Computed values

MoIr5 [P-62m, no. 189] / r²SCAN / mean Bader charge (Mo): 1.18 e / mean Bader charge (Ir): -0.24 e
Mg6Pt2Au [P-3m1, no. 164] / r²SCAN / width of hyperbolic range: 0.00 eV / mean interband ε2 from 800 to 2500 nm: 41
LaYMg [Cmcm, no. 63] / r²SCAN / reflectance (450 nm): 62 % / reflectance (550 nm): 61 % / reflectance (633 nm): 62 % / reflectance (650 nm): 62 %
HgTiVI6 [P312, no. 149] / r2SCAN+U+rVV10 shifted to the HSE06 gap / calculated onset above band gap: 0.44 eV / onset of direct absorption at 10 per μm: 1.12 eV / direct absorption at 589 nm: 12 per μm / efficiency of an ideal solar cell 0.5 μm thick by direct absorption: 13.8 %
K2MoBr4Cl2 [C2/m, no. 12] / r2SCAN+U+rVV10 / electrons per atom (filled shells, Cl 3p): 5.4 / band centre from the valence band top (filled shells, Cl 3p): -2.32 eV
Au4In3Sn [Pmm2] / r²SCAN / plasma frequency: 6.69 eV / rms Fermi velocity: 11.1 ×10⁵ m/s / resistivity times mean free path: 12.7 ×10⁻¹⁶ Ω m² / lowest plasma frequency: 5.76 eV / highest plasma frequency: 7.21 eV / resistivity times mean free path along best axis: 11.0 ×10⁻¹⁶ Ω m²
Zr6C2N [P42/mnm, no. 136] / r²SCAN / electrons per atom (filled shells, Zr 4d): 2.9 / band centre from the Fermi level (filled shells, Zr 4d): -1.92 eV / electrons per atom (filled shells, C 2p): 3.3 / band centre from the Fermi level (filled shells, C 2p): -3.00 eV / electrons per atom (filled shells, N 2p): 4.1 / band centre from the Fermi level (filled shells, N 2p): -4.60 eV
CsGdMnO3 [Cmcm, no. 63] / r2SCAN+U / gap slope with pressure: 141 meV/GPa / calculated gap slope with log volume: -5.18 eV / calculated least direct gap slope with log volume: -0.56 eV / log moment slope with log volume: 0.04 / hydrostatic bulk modulus: 36.8 GPa
Ta3Co20B6 [Fm-3m] / r²SCAN / magnetisation: 0.92 T / spin polarisation at Fermi level: -65 %
NbVCTe2 [P3m1, no. 156] / r2SCAN+rVV10 / resistivity times mean free path along worst axis: 219 ×10⁻¹⁶ Ω m²
Cs3Sc2PuTe6 [C2/m, no. 12] / r2SCAN+rVV10 shifted to the HSE06 gap / refractive index at 589 nm (nearly perpendicular to the ab plane): 2.62 / refractive index at 589 nm (at 30° from a): 2.79 / refractive index at 589 nm (at 30° from b): 2.94
SbTe3 [P4/mmm, no. 123] / r2SCAN+rVV10 / width of hyperbolic range: 0.00 eV / mean interband ε2 from 800 to 2500 nm: 36
La3YNi8 [R3m, no. 160] / r²SCAN / mean Bader basin volume (La): 19.5 Å³ / mean Bader basin volume (Y): 14.5 Å³ / mean Bader basin volume (Ni): 14.9 Å³
La3Pt5Si [Imma] / r²SCAN / states at the Fermi level per eV per atom of its element (La 5d): 0.55 / states at the Fermi level per eV per atom of its element (La 4f): 0.059 / states at the Fermi level per eV per atom of its element (Pt 5d): 0.21 / states at the Fermi level per eV per atom of its element (Si 3p): 0.46
V2Au [C2/m, no. 12] / r²SCAN / mean Bader charge (V): 0.53 e / mean Bader charge (Au): -1.06 e
V2WMo [Fm-3m, no. 225] / r²SCAN (remark: metallic, and in good metals electrons carry most of the heat) / bulk over shear modulus: 3.91 / longitudinal sound speed: 5.49 km/s / transverse sound speed: 2.40 km/s / mean sound speed: 2.71 km/s / Debye temperature: 331 K / minimum lattice thermal conductivity: 0.97 W/(m K)
Hf5Fe4Ru [P4/mmm, no. 123] / r²SCAN / sizes of spin moments (with spin-orbit coupling, Fe): 0.98 μB
La2Ir4AgGe3 [P-4m2, no. 115] / r²SCAN / colour CIELAB (L*): 76 / colour CIELAB (a*): 4 / colour CIELAB (b*): -1 / colour CIELAB (C*): 5
TaVAl2 [P4/mmm, no. 123] / r²SCAN / mean Bader basin volume (Ta): 21.4 Å³ / mean Bader basin volume (V): 12.7 Å³ / mean Bader basin volume (Al): 13.8 Å³
VCoRuRh [Pmmm, no. 47], Mössbauer signal from 99Ru nuclei / r²SCAN / isomer shift against Ru metal (Ru): 0.04 mm/s / quadrupole coupling (Ru): 0.24 mm/s / field gradient Vzz (Ru): 3.08 ×10²¹ V/m² / field gradient's asymmetry (Ru): 0.95
Cs2CO3 [Pnma] / r²SCAN (remark: elastically unstable) / elastic constant (C11): 25.0 GPa / elastic constant (C12): 18.9 GPa / elastic constant (C13): 18.7 GPa / elastic constant (C22): 53.3 GPa / elastic constant (C23): 19.5 GPa / elastic constant (C33): 37.4 GPa
Cr2Pu3N6 [I4/mmm, no. 139] / r²SCAN / mean Bader basin volume (Cr): 7.9 Å³ / mean Bader basin volume (Pu): 16.5 Å³ / mean Bader basin volume (N): 11.5 Å³
C28H36N12 [P-1, no. 2] / r2SCAN+rVV10 / electrons per atom (filled shells, C 2p): 2.7 / band centre from the valence band top (filled shells, C 2p): -5.57 eV / electrons per atom (filled shells, H 1s): 0.7 / band centre from the valence band top (filled shells, H 1s): -5.84 eV / electrons per atom (filled shells, N 2p): 3.3 / band centre from the valence band top (filled shells, N 2p): -4.07 eV
AcTc2O8Br [C2/m, no. 12] / r²SCAN / electron density of states mass: 2.0 m_e / effective density of conduction states at 300 K: 6.9e+19 per cm³ / distance to the next conduction band: 0.01 eV / hole mass: 22 m_e / hole density of states mass: 21 m_e / effective density of valence states at 300 K: 2.4e+21 per cm³
LaY2Bi3 [P-3m1] / r2SCAN+rVV10 / elastic constant (C11): 101 GPa / elastic constant (C12): 29.5 GPa / elastic constant (C13): 42.7 GPa / elastic constant (C33): 88.2 GPa / elastic constant (C44): 48.5 GPa / elastic constant (C14): 18.6 GPa
CuGa3As2Se2 [P-4m2, no. 115] / r²SCAN / elastic constant (C11): 132 GPa / elastic constant (C12): 27.4 GPa / elastic constant (C13): 53.3 GPa / elastic constant (C33): 104 GPa / elastic constant (C44): 49.4 GPa / elastic constant (C66): 26.1 GPa
La4SbTeSe2 [Imma, no. 74] / r2SCAN+rVV10 / energy of formation: -1.98 eV/atom
Sr2Pt3InAl4 [P-4m2, no. 115] / r²SCAN / reflectance (450 nm): 56 % / reflectance (550 nm): 64 % / reflectance (633 nm): 66 % / reflectance (650 nm): 66 %
Ba2MgAl2 [C2/m, no. 12] / r²SCAN / volume: 33.9 Å³/atom
Rh3SnH [Pm-3m], 119Sn Mössbauer spectrum / r²SCAN / isomer shift against CaSnO3 or SnO2 (Sn): 1.43 mm/s / quadrupole splitting (Sn): 0.00 mm/s
CaLa4Te5 [I4/mmm] / r2SCAN+rVV10 / volume: 33.4 Å³/atom
ZnGeF4 [P-1, no. 2] / r2SCAN+rVV10 / mean Bader charge (Zn): 1.53 e / mean Bader charge (Ge): 1.52 e / mean Bader charge (F): -0.76 e